1. pristine Cu(111) compared to a-SiO2 with a surface OH density of 4.1 per nm², initial uptake of (cyclopentadienyl)tris(dimethylamido)hafnium after the inhibitor benzenethiol (100 Pa; a full layer wherever it stays), gas-phase precursor at a pressure of 10 Pa: transition-state theory on r²SCAN+rVV10 (no better than guessing on published processes) (remark: this method missed its lab check on sticking probabilities; first steps on ideal surfaces, not a film's selectivity; one patch of a glass that a learned potential made; the limits are for a further step that takes 1 s or no time; the slab has a lower form; this approach missed its lab check on selectivity; uptake on Cu(111) is rough) lower limit of log_10[R_uptake(Cu(111))/R_uptake(SiO2)] at 150 °C -44.7, lower limit of log_10[R_uptake(Cu(111))/R_uptake(SiO2)] at 250 °C -37.4, lower limit of log_10[R_uptake(Cu(111))/R_uptake(SiO2)] at 350 °C -32.4, upper bound on log10 of the uptake-rate ratio, Cu(111) to SiO2, at 150 °C -25.2, upper bound on log10 of the uptake-rate ratio, Cu(111) to SiO2, at 250 °C -21.7, upper bound on log10 of the uptake-rate ratio, Cu(111) to SiO2, at 350 °C -19.2